atomic H coadsorbed with 5.9 preadsorbed C₂H₅ per nm² on Ru(101̄5), slab cell with a surface area of 1.35 nm²
functional: rev-vdW-DF2
remark: the layer rearranges into a lower form than its reference; the search may have missed a lower arrangement of the layer
smallest bond length between H of the adsorbate and Ru of the surface: 1.78 Å